DFT results

the reaction Rh(acac)(cod)(g) + 53/4 O2(g) → Rh(s) + 13 CO2(g) + 7 H2(g) + 5/2 H2O(g), acac: acetylacetonate, cod: 1,5-cyclooctadiene; ωB97M(2) with measured sublimation enthalpies (remark: the same calculation in ωB97M-V missed its lab check); ΔH$_{rxn}$(298 K): -55.19 eV
initially bare rutile-phase TiO$_2$(110) with O replaced by F (2 F per O) at an areal density of 7.8 O nm⁻², removal of one surface atom as TiF4(g), in-plane supercell area: 1.15 nm2; HSE06//r²SCAN+rVV10 (remark: not checked against measurements; a rebuilt layer, which a real surface needn't reach; an upper bound; sensitive to the slab's thickness); energy of removal at the most favourable site found, using surface ligands where any are needed: 2.81 eV
monolayer of InSe atop a polar Al$_2$Te$_3$ monolayer isostructural with α-In$_2$Se$_3$, 1×1 InSe on the tetrahedral side of a 1×1 polar layer strained to match, P toward InSe; rev-vdW-DF2 (remark: not checked against measurements; rough, as the gap is nearly or fully closed); interlayer binding energy: 16.63 meV/Å²; spacing of the atomic planes bounding the van der Waals gap: 3.220 Å; out-of-plane electrostatic potential difference Δφ, vacuum above minus below: 0.951 V
bare W(110) surface, reaction [C4H10O3P]H* + HfCp(NMe2)3 → [C4H10O3P]Hf(C5H5)(NMe2)2* + HNMe2 (HfCp(NMe2)3 = (cyclopentadienyl)tris(dimethylamido)hafnium) at a full inhibitor layer of butylphosphonic acid (bound by BuPO3H2 → PC4H10O3* + ½ H2; 5.4 per nm²), less one molecule per cell,, 1.48 nm² periodic slab model; r²SCAN+rVV10 (remark: not checked against measurements; a product has no bond to the surface, and might desorb; the reference layer relaxed to a lower form); ΔE, separated reactants → adsorbed products: 0.23 eV
InMe3 adsorbed on bare α-quartz SiO2(0001), closed by siloxane bridges, intact molecule, surface coverage 0.70 nm^-2; RPBE-D3//r²SCAN+rVV10 (remark: not checked against measurements); E$_{slab}$+ads − E$_{slab}$ − E$_{ads}$,free: -0.49 eV
the reaction NiCp(NO)* → Ni(cyclo[CCHCHCHCH])(NO)* + H* on Ni(111); harmonic transition-state theory on rev-vdW-DF2 (remark: this method missed its lab check on barriers; a ligand is bound by another atom than usual); log10 of the backward rate constant in site⁻¹ s⁻¹ at 300 °C and unit coverages: 1.9
amorphous In-Ga-Zn-O (In:Ga:Zn = 2:1:1), In atom (bonded to 5 O; to 6 O without the defect; 2.78 Å from the defect) at interstitial H (charge -1; as H on metal; nearest metals In at 1.8 Å, Zn at 2.0 Å, In at 2.8 Å, In at 2.9 Å and Ga at 2.9 Å); DFT (r2SCAN) (remark: such values missed their lab check, which had only other elements; a learned potential made the glass; usually not the lowest form at this charge); quadrupole coupling constant C_Q of ¹¹⁵In: 181 MHz; quadrupolar asymmetry parameter η$_Q$: 0.43
β-Si3N4(0001) with 6.0 Cl and 6.0 NH per nm², surface N atom (bonded to 3 Si; 3.2 Å below the surface's top heavy atom; one of 12 alike); PBEsol ΔSCF on r²SCAN+rVV10 geometries (remark: its lab check passed, but had no case like this); E$_B$(N 1s) (E$_{vac}$ = 0, calibrated to one experimental line): 402.92 eV
SiCl$_3$N(CH$_3$)$_2$* → SiCl$_2$N(CH$_3$)$_2$* + Cl* on the Si-terminated C54-TiSi$_2$(111) surface; r²SCAN+rVV10//rev-vdW-DF2 (remark: not checked against measurements); reaction energy with each species adsorbed separately: -0.76 eV
the reaction NbF2* + H* → NbF* + HF* on Si-terminated NbSi2(10-12); rev-vdW-DF2 (remark: this method missed its lab check; the surface itself rearranges; the saddle is only one stage's, and another may be higher; DFT didn't follow the whole path; the saddle is mainly another motion than the bond's breaking); energy barrier measured from the isolated adsorbed reactants: 1.39 eV
amorphous HfO$_2$ film on amorphous SiO$_2$, O atom (bonded to 2 Si at 1.71 to 1.77 Å and 1 Hf at 2.13 Å; 1.5 Å from the defect's centre; 0.7 Å into the amorphous SiO2 from the interface) at an O vacancy (charge +2; 0.3 Å into the amorphous HfO2 from the interface) in a stack; hybrid DFT (HSE06) (remark: one small model of the interface; includes a wider rearrangement of the stack; atoms move off their sites); ground-state intrinsic atomic orbital (IAO) charge on the oxygen atom: -0.87 e
unsupported (100) nanosheet comprising 8 cationic layers of t-Hf$_{0.5}$Zr$_{0.5}$O$_2$ (P42/nmc), cations ordered in alternating Hf and Zr planes, 1 H$_2$O added to each face of the 37 Å² surface cell, Miller indices for a 3.6 × 3.6 × 5.2 Å cell; LDA on r²SCAN+rVV10 geometries (remark: the same calculation in r2SCAN+rVV10 missed its lab check; it may have no barrier to the lower form; only metastable); specific surface energy (mean of both faces, relative to the crystal and free H2O at 0 K): 0.74 J/m^2
the aqueous cleavage of the Si-O bond of Si(CH3)3-OSiH3 (a cluster model of a low-k organosilicate) by water (helped by acetic acid), 3 further explicit waters, etchant at 1 mol/L, direct path with no adduct; ωB97M-V/C-PCM//B3LYP-D4 (remark: this method missed its lab check); overall free-energy barrier ΔG‡ (25 °C, largest climb from the reactants or any earlier minimum): 113.1 kJ/mol; lg(k/s⁻¹) per bond from Eyring theory at 25 °C and c(etchant) = 1 mol/L: -7.0
non-crystalline HfO$_2$ with 6.7 surface OH groups per square nanometer, reaction [C4H9S]* + MoO2Cl2 → Cl* + [C4H9S]MoO2Cl at a full inhibitor layer of butanethiol (bound by BuSH + OH* → C4H9S* + H2O; 3.3 per nm²), less one molecule per cell,, 1.19 nm² slab cell, gas phase at 10 Pa; transition-state theory on r²SCAN+rVV10 (remark: not checked against measurements; one patch of a glass that a learned potential made; with estimated vibrations); activation energy from the local Arrhenius slope for gaseous product desorption at 400 °C: 1.08 eV; log10 of the product desorption prefactor in s⁻¹ (400 °C): 19.9; decadic logarithm of the rate constant for release of the gaseous product from the surface in s⁻¹ at 400 °C: 11.8
gas-phase reaction BH2I → BH2 + I; a collision-limit estimate on r²SCAN-D4//PBE0-D3(BJ) with Lindemann falloff (remark: not checked against measurements); log10 of the upper limit to the rate constant in s⁻¹ at 300 °C in 100 Pa of N$_2$: -20.3
LaAl (Cmcm), DFT structure at the r2SCAN level, a axis longest and c shortest; r²SCAN + spin-orbit coupling; ballistic conductance per unit area across the (111) plane: 0.227 ×10¹⁵ S/m²
gas-phase encounter complex of MoCl$_5$ and HOSiH$_2$OSiH$_2$OH leading to Mo(OSiH$_2$OSiH$_2$OH)Cl$_4$ and HCl, doublet; second reactant: a molecular model of a pair of neighbouring silanols; surface modeled: silica; ωB97M-V//ωB97X-D3(BJ) (remark: not checked against measurements); enthalpy relative to the separated reactants at 298 K: -70.3 kJ/mol
amorphous In-Ga-Zn-O (In:Ga:Zn = 1:1:4), Ga atom (bonded to 5 O; 3.89 Å from the defect) at an O vacancy holding one H (charge -1; as H on metal; the missing O was bonded to 1 In and 3 Zn; nearest metals Ga at 1.5 Å, In at 1.8 Å, Zn at 2.5 Å, Zn at 2.6 Å and Zn at 3.3 Å); DFT (r2SCAN) (remark: not checked against measurements; a learned potential made the glass; metals trap two of the electrons, and in HSE06 such forms are almost never as stable as charge +1; without the cell's charged background, about 0.2 eV higher per unit of positive charge; with the core hole its sign may differ); initial-state chemical shift of the Ga 1s binding energy from its mean in the defect-free film: -0.36 eV; initial-state Ga 1s core-level binding energy shift relative to the same atom in the defect-free structure: -0.04 eV
one Sn atom on free-standing graphene with a single C vacancy whose 3 rim atoms are replaced by N, at the transition state for passing through; r²SCAN+rVV10; distance from the sheet's mid-plane: 0.17 Å; QTAIM charge of Sn: 1.83 e; Hirshfeld spin population of Sn, N↑ − N↓: 0.04 μ_B; total magnetization: 1 μ_B; nearest-neighbour Sn–C distance: 2.00 Å; nearest-neighbour Sn–N distance: 2.01 Å
amorphous In-Ga-Zn-O (In:Ga:Zn = 4:2:3), Zn atom (neighbours O at 1.96, 2.01, 2.09, 2.12 and 2.16 Å; nearest metal Zn at 2.92 Å), sample 4, generated by quenching, no defect introduced; DFT (r2SCAN) (remark: not checked against measurements; a learned potential made the glass); initial-state chemical shift of the Zn 1s binding energy from its mean in the defect-free film: -0.25 eV
H atom adsorbed on the clean Cu(100) surface, adsorbate surface density 0.99 × 10¹⁸ m⁻²; RPBE (remark: the same calculation in r2SCAN+rVV10 missed its lab check); E$_{slab}$+ads − E$_{slab}$ − E$_{ads}$,free: -2.28 eV; adsorption energy E$_{ads}$, with ½ E(H$_2$) as the adsorbate reference: 0.01 eV
substitutional F at the O site in a-InGaZnO with In:Ga:Zn = 10:1:1, charge +1, as a fluoride ion, with F bonded to In at 2.24 Å, In at 2.30 Å, In at 2.33 Å, In at 2.39 Å; DFT (r2SCAN) (remark: a learned potential made the glass); ω$_{max}$ of the defect (harmonic, host fixed): 333 cm-1; QTAIM charge of that F atom: -0.81 e
formation of [Fe(SO$_3$)(H$_2$O)$_5$]⁺ and H$_2$O from [Fe(H$_2$O)$_6$]³⁺ and SO$_3$²⁻ in aqueous solution, ligand, in any protonation state: sulfite; ωB97M-V/C-PCM//B3LYP-D4 with no outer waters (remark: the same calculation in ωB97M-V/SMD missed its lab check); base-10 logarithm of the binding constant K at 25 °C: 42.3
pristine Ru(0001), Hf atom (bonded to 4 N, and to Ru of the surface) of intact adsorbed Hf(NMe2)4, adsorbed at a surface density of 0.99 × 10¹⁴ per cm²; r²SCAN on r²SCAN+rVV10 geometries; initial-state Bader charge of Hf (no core hole): 2.19 e; final-state partial charge on Hf from Bader analysis, including the charge of the core hole: 2.00 e; adsorbate Bader electron gain in the core-hole state (overstates charge transfer): 0.98
amorphous ternary oxide containing indium and gallium in a mole ratio of 1 to 1, Ga atom (bonded to 5 O at 1.88 to 2.16 Å), sample 2, generated by quenching, no defect introduced; DFT (r2SCAN) (remark: such values missed their lab check; a learned potential made the glass); ⁷¹Ga quadrupolar coupling constant C_Q: -9.8 MHz; quadrupolar asymmetry parameter η$_Q$: 0.48
Ni$_2$Al$_3$ (P$\bar{3}$m1), disorder due to antisite defects, long-range order parameter S = 0.75, with 1 fully ordered and 0 fully disordered; r²SCAN on PBEsol geometries; approx. Al share of PDOS(E$_F$): 13 %; approx. Ni share of PDOS(E$_F$): 87 %
gas-phase reaction Co(CO)2(NO)(NH3) → Co(CO)(NO)(NH3) + CO; ωB97M(2)//PBE0-D3(BJ) (remark: this method missed its lab check; the functionals disagree widely); bond dissociation enthalpy at 298 K: 182.7 kJ/mol
gas-phase reaction SiH3N(C(CH3)(NCH3))(CH3) → SiHN(C(CH3)(NCH3))(CH3) + H2; transition-state theory on ωB97M-V//PBE0-D3(BJ) with Lindemann falloff (remark: this method missed its lab check on main-group rates); log10 of the rate constant in s⁻¹ at 300 °C in 100 Pa of N$_2$: -8.5
amorphous In-Ga-Zn-O (In:Ga:Zn = 2:1:3), Zn atom (bonded to 4 O and 1 H; to 5 O without the defect; 1.84 Å from the defect) at an O vacancy holding one H (charge +1; as H on metal; the missing O was bonded to 1 In and 2 Zn; nearest metals Zn at 2.0 Å, Zn at 2.2 Å, In at 2.5 Å, Zn at 3.0 Å and In at 3.1 Å); HSE06 on r²SCAN geometries (remark: such values missed their lab check; a learned potential made the glass; the sign means little, as η is near 1); ⁶⁷Zn quadrupole coupling C_Q (eQV_zz/h): 22.3 MHz
gas-phase reaction InH2Et → InH3 + C2H4; transition-state theory on CCSD(T)//PBE0-D3(BJ) (remark: not checked against measurements); log10 of the high-pressure-limit unimolecular rate constant k∞ in s⁻¹ at 200 °C: -4.0; log10 of the high-pressure-limit unimolecular rate constant k∞ in s⁻¹ at 300 °C: -1.1; log10 of the high-pressure-limit unimolecular rate constant k∞ in s⁻¹ at 400 °C: 1.0
In (I4/mmm), slip by 1/2[11-1] on (011); PBEsol on r²SCAN geometries (remark: not checked against measurements); unstable stacking fault energy γ$_{usf}$ with in-plane relaxation also allowed: 93.1 mJ/m²
gaseous BMeBr2, name: dibromo(methyl)borane; ωB97M-V//ωB97X-D3(BJ) (remark: not checked against measurements); AEA: 0.27 eV; negative-ion vertical detachment energy: 1.33 eV